crystal  symmetry  case  theory  remark  result
(1 1 1)-oriented L12 TiPt3 surface  #221  13.5 Å thick layer  rev-vdW-DF2  -  DOS near EF (about ±0.2 eV) 0.415 states/eV per atom
(11-20)-oriented In2PAs surface  #166  5.9 Å thick layer  DFT (LDA)  -  DOS near EF (about ±0.2 eV) 0.806 states/eV per atom
(0 0 1)-oriented rock-salt titanium nitride surface  #225  4.2 Å thick layer  DFT-PBE  -  DOS near EF (about ±0.2 eV) 0.569 states/eV per atom
HfNi  -  (010) film, about 15 Å thick, with titanium in place of the outermost hafnium  DFT-PBE  -  DOS near EF (about ±0.2 eV) 0.927 states/eV per atom
Mo2Cr  I4/mmm  (110) surface, 6.5 Å film  rVV10  doubtful  DOS near EF (about ±0.2 eV) 1.103 states/eV per atom
(0001)-oriented A7 antimony surface  -  14.7 Å thick layer  DFT-PBE  -  DOS near EF (about ±0.2 eV) 0.119 states/eV per atom
(0 1 0)-oriented NbWMoC3 surface  #38  8.9 Å thick layer  DFT-PBE  -  DOS near EF (about ±0.2 eV) 0.558 states/eV per atom
(10-10)-oriented RuNi surface  #166  6.0 Å thick layer  DFT-PBE  -  DOS near EF (about ±0.2 eV) 1.706 states/eV per atom
CuSnO2  #99  sheet, 3-layer stack  DFT (r2SCAN)  -  DOS near EF (about ±0.2 eV) 0.239 states/eV per atom
ZrTiN2  #123  -  DFT (r2SCAN)  -  DOS near EF (about ±0.2 eV) 0.416 states/eV per atom; mean Fermi velocity ⟨vF⟩ 7.360 10⁵ m/s
(1 0 0)-oriented LaSbTe surface  #129  10.9 Å thick layer  optB88-vdW  -  DOS near EF (about ±0.2 eV) 0.449 states/eV per atom
PdTa2S5Se  #8  -  DFT (LDA)  doubtful: the k-mesh, or the interpolation on it, may be too coarse  DOS near EF (about ±0.2 eV) 0.141 states/eV per atom